First-principles data

1. Hf$_2$Bi$_3$Sb$_3$ (Cm, monoclinic): OFR2 (remark: doubtful: it includes the strain energy of another functional's geometry) mixing enthalpy with respect to Cmcm HfBi$_3$ and Cmcm HfSb$_3$ 6.224 meV per atom